formula	symmetry	case	functional	result
Si4GeSn3	P3m1	+1.6% biaxial strain in the (0001) plane, other dimensions held	GFN1-xTB (tight binding)	elastic strain energy 5.713 meV atom⁻¹; average in-plane stress (tensile positive) 2.135 GPa
β-acetonitrile (methyl cyanide)	-	+4.5% uniaxial strain parallel to [010]	rVV10	elastic strain energy 0.968 meV atom⁻¹; applied uniaxial stress (σ > 0 for tension) 0.678 GPa
Co1 Ni4	#166	+1.2% uniaxial strain parallel to [0001]	SevenNet-l3i5 (machine-learned potential)	elastic strain energy 1.650 meV atom⁻¹; applied uniaxial stress (σ > 0 for tension) 4.077 GPa
perovskite potassium trifluoronickelate	-	(001) in-plane biaxial strain of +1.5%, no out-of-plane cell relaxation	SevenNet-l3i5 (machine-learned potential)	elastic strain energy 3.403 meV atom⁻¹; average in-plane stress (tensile positive) 2.589 GPa
tetragonal rutile vanadium(IV) oxide	-	+0.75% uniaxial strain parallel to [110]	MACE-MPA-0 (machine-learned potential)	elastic strain energy 0.489 meV atom⁻¹; applied uniaxial stress (σ > 0 for tension) 2.038 GPa
S1 Se1 Ta1	-	nanosheet, uniaxially strained by +2% along a shortest lattice vector	PET-OMat-S (machine-learned potential)	elastic strain energy 2.632 meV atom⁻¹; uniaxial membrane stress (negative in compression) 1.291 N/m
SbGaO2Se	P4mm	+1.5% biaxial strain in the (001) plane, other dimensions held	MS2	elastic strain energy 6.424 meV atom⁻¹; average in-plane stress (tensile positive) 4.006 GPa
Pb2 S3 Sn1	#59	(001) in-plane biaxial strain of +1%, no out-of-plane cell relaxation	r²SCAN	elastic strain energy 2.052 meV atom⁻¹; average in-plane stress (tensile positive) 1.285 GPa